First-principles data

When CaLaPdAg in F-43m is calculated with HSE06 hybrid DFT, the enthalpy of formation is -0.55 eV/atom.

We ran optB86b-vdW on Ta₃Nb₄ in No. 139 (remark: doubtful: it includes the strain energy of another functional's geometry) and found that its enthalpy of formation is 0.00 eV/atom.

When BaNi₃ in No. 166 is calculated with OFR2, the enthalpy of formation is -0.03 eV/atom.

We ran mBEEF on Zr₂NiIn in No. 123 and found that its enthalpy of formation is -0.39 eV/atom.

When SrIrZnGa in R3m is calculated with TM (remark: doubtful: it includes the strain energy of another functional's geometry), the enthalpy of formation is -0.29 eV/atom.

We ran DFT (PBEsol) on TaTi₃Si₄ in No. 25 and found that its enthalpy of formation is -0.52 eV/atom.

When RbNaCu2Se2 in P-3m1 is calculated with r2SCAN meta-GGA, the enthalpy of formation is -0.77 eV/atom.

We ran vdW-DF-cx on Ag₈Ge in No. 139 and found that its enthalpy of formation is 0.03 eV/atom.

When stannite Cu2HgSnSe4 in I-42m is calculated with PET-MAD-S 1.6 (machine-learned potential), the enthalpy of formation is -0.33 eV/atom.

We ran r²SCAN+rVV10 on Ta₂V₃Mn in No. 166 and found that its enthalpy of formation is -0.21 eV/atom.

When RuRhGa₂ in No. 123 is calculated with r2SCAN meta-GGA, the enthalpy of formation is -0.58 eV/atom.

When In8PAs3Sb4 in R3m is calculated with DFT-LDA (remark: doubtful: it includes the strain energy of another functional's geometry), the enthalpy of formation is -0.11 eV/atom.